amorphous InGaZnO4 quenched at 270 K/ps, O atom (of a hydroxyl; neighbours Zn at 1.98 Å (which has 4 O), Zn at 1.99 Å (5 O), In at 2.13 Å (5 O); H at 1.030 Å; 1.03 Å from the defect) at interstitial H (charge +1; as a hydroxyl; nearest metals Zn at 2.4 Å, Zn at 2.5 Å, Zn at 2.6 Å, Ga at 2.6 Å and In at 2.6 Å), spectral broadening 1 eV, measured ZnO peak used as the energy calibration standard by r²SCAN with a full core hole (remark: such values missed their lab check; a learned potential made the glass) → E_onset (O K-edge, σ = 0.25 Mb) 533.37 eV, intensity-weighted mean energy of the O K-edge absorption (528–548 eV) 539.99 eV, energy of the 1st of 2 peaks in the oxygen K-edge X-ray absorption spectrum 540.8 eV, energy of the 2nd of 2 maxima in the oxygen K-edge X-ray absorption spectrum 546.5 eV
amorphous In-Ga-Zn-O (In:Ga:Zn = 2:1:2), O atom (neighbours In at 2.03 Å (which has 4 O), In at 2.12 Å (5 O), In at 2.25 Å (5 O), In at 2.30 Å (6 O); 1.85 Å from the defect) at an O vacancy (charge +2; the missing O was bonded to 2 In and 1 Zn; nearest metals In at 2.3 Å, In at 2.4 Å, Zn at 2.8 Å, In at 2.8 Å and In at 3.1 Å), spectral broadening 1 eV, measured ZnO peak used as the energy calibration standard by r²SCAN with half a core hole (remark: such values missed their lab check; a learned potential made the glass) → E_onset (O K-edge, σ = 0.25 Mb) 531.62 eV, intensity-weighted mean energy of the O K-edge absorption (528–548 eV) 538.51 eV, energy of the 1st of 3 peaks in the oxygen K-edge X-ray absorption spectrum 533.2 eV, energy of the 2nd of 3 maxima in the oxygen K-edge X-ray absorption spectrum 538.9 eV, energy of the 3rd of 3 peaks in the O K-edge XAS spectrum 541.7 eV